First-principles data

tetragonal MnFeNi (I4mm) was studied in PET-OMat-S (machine-learned potential), where its E_form equals 0.02 eV/atom. tetragonal Mg3SSe2 (I-4m2) was studied in r2SCAN, where its E_form equals -1.53 eV/atom. Within PBE+D3(BJ), a freestanding sheet of CuI (two monolayers in the same orientation, iodine above copper) is found to have a calculated minimum vertical band gap of 1.866 eV. MoWB4 (P-6m2) (2 + 2 superlattice) was studied in PET-MAD-S 1.6 (machine-learned potential), where its V/N equals 9.1 Å^3/atom. trigonal Ga2NAs (P3m1) was studied in AM05, where its N(E) within ~0.4 eV of EF equals 0.141 states/eV per atom. Within PBEsol, hexagonal LiTaNCl (P-6m2) is found to have an E_form of -0.92 eV/atom. Within optB86b-vdW, a sheet of HfSTe (two layers, parallel, Te over Hf) (remark: doubtful) is found to have an electron work function of 4.97 eV. Cu2PdSn (Pmn21) was studied in r2SCAN (remark: doubtful: it includes the strain energy of another functional's geometry), where its E_form equals -0.19 eV/atom. Within SevenNet-l3i5 (machine-learned potential), KLiTa2O6 (R3) is found to have an E_form of -2.64 eV/atom. Within PBEsol, tetragonal Pb2HfZrO6 (P4mm) (2:2 superlattice) is found to have a harmonic average of the effective mass of holes over crystal directions of 0.580 m0. monoclinic GaSbSe3 (Cc) was studied in GLLB-SC, where its electron effective mass equals 0.59 m0. Within r2SCAN, CoPt2Ni2 (R3m) (remark: doubtful: it includes the strain energy of another functional's geometry) is found to have an E_form of -0.04 eV/atom.